Calculated properties

According to r²SCAN+rVV10, Rb2SrCl4 (space group Pbam) has a V/N of 33.4 Å^3/atom. At the DFT (r2SCAN) level, CuIn$_2$S$_4$ (space group #227) shows an asymmetry parameter η of the S EFG tensor of 0.00, a S quadrupolar coupling magnitude of 3.86 MHz and a highest S NQR frequency of 1.93 MHz. At the DFT (r2SCAN) level, MgZrP (space group #129) shows a mean imaginary dielectric constant ε₂ due to interband transitions at wavelengths of 800 to 2500 nm of 3.2. At the r²SCAN+rVV10 level, Bi2AuSe2 (space group P21/m) shows a V/N of 27.9 Å^3/atom. At the DFT (r2SCAN) level, ScRhPtCu (space group #216) shows a L* of 82, an a* value of -1, a CIELAB b* of 11 and a chroma C* of 11. At the hybrid DFT (HSE06) level, C$_{14}$H$_{17}$N$_3$ (space group #2) shows a calculated minimum direct band gap of 3.48 eV and a calculated fundamental gap including spin–orbit effects of 3.48 eV. According to r²SCAN+U, Sr$_2$MnAmO$_6$ (space group #225) has a net magnetization of 0.00 Bohr magnetons per atom. According to DFT (r2SCAN), Pd$_{15}$Bi$_4$Sb (space group #123) has a hyperbolic spectral bandwidth Δ(ħω) of 0.00 eV and a mean imaginary dielectric constant ε₂ due to interband transitions at wavelengths of 800 to 2500 nm of 24.